Compound, Symmetry, Case, Theory, Remark, Highest zone-center phonon frequency [cm⁻¹]
ZrNi2Si2, I4/mmm, +2.4% biaxial strain in the (001) plane, hybrid DFT (HSE06), without LO-TO splitting, 476
LuMoN3, Cmcm, -, PET-OMAD-S (machine-learned potential), without LO-TO splitting, 883
CaBiSbF8, Cm, -, PET-MAD-S 1.6+D3(BJ) (machine-learned potential), without LO-TO splitting, 590
Ba2CoGa, R3m, +1% uniaxial strain along [11-20], DFT (PBEsol), without LO-TO splitting, 201